Calculated properties

formula & system & method & remark & initial-state Zn 1s core-level shift (CLS) from the mean Zn binding energy in the defect-free film [eV] & initial-state Zn 1s core-level shift (CLS) from the same atom's binding energy in the pristine structure [eV] \\
\hline
a-InGaZnO4 cooled at a rate of 270 × 10¹² K/s & Zn atom (neighbours O at 1.89, 1.94 and 2.07 Å; H at 1.71 Å; nearest metal Ga at 2.66 Å; 1.71 Å from the defect) at interstitial H (charge -1; as H on metal; nearest metals Zn at 1.7 Å, In at 1.8 Å, Zn at 2.9 Å, Ga at 3.2 Å and In at 3.4 Å) & DFT-r2SCAN & not checked against measurements; a learned potential made the glass; usually not the lowest form at this charge; includes a lasting rearrangement of the glass; without the cell's charged background, about 0.2 eV higher per unit of positive charge; with the core hole its sign may differ & 0.95 & 0.67 \\
amorphous Ga-Zn oxide (Ga:Zn = 1:5) & Zn atom (bonded to 4 O; 3.24 Å from the defect) at interstitial H (charge -1; as H on metal; nearest metals Zn at 1.6 Å, Zn at 1.7 Å, Zn at 2.2 Å, Zn at 2.8 Å and Zn at 3.2 Å) & DFT-r2SCAN & not checked against measurements; a learned potential made the glass; usually not the lowest form at this charge; includes a lasting rearrangement of the glass; without the cell's charged background, about 0.2 eV higher per unit of positive charge; with the core hole its sign may differ & -0.30 & -0.08 \\
amorphous In-Ga-Zn oxide (In:Ga:Zn = 1:1:4) & Zn atom (bonded to 4 O; to 5 O without the defect; 2.58 Å from the defect) at an O vacancy (charge 0; the missing O was bonded to 1 Ga and 3 Zn; nearest metals Zn at 1.5 Å, Ga at 1.6 Å, Zn at 2.2 Å, Zn at 2.6 Å and Zn at 2.8 Å) & DFT-r2SCAN & not checked against measurements; a learned potential made the glass; includes a lasting rearrangement of the glass; with the core hole its sign may differ & 0.04 & 0.03 \\
amorphous In-Ga-Zn oxide (In:Ga:Zn = 1:2:1) & Zn atom (bonded to 4 O; 3.03 Å from the defect) at an O vacancy holding one H (charge +1; as H on metal; the missing O was bonded to 3 In and 1 Ga; nearest metals In at 1.9 Å, In at 2.5 Å, In at 2.6 Å, Ga at 2.7 Å and Zn at 3.0 Å) & DFT-r2SCAN & not checked against measurements; a learned potential made the glass; includes a lasting rearrangement of the glass; without the cell's charged background, about 0.2 eV higher per unit of positive charge; with the core hole its sign may differ & -0.06 & -0.47 \\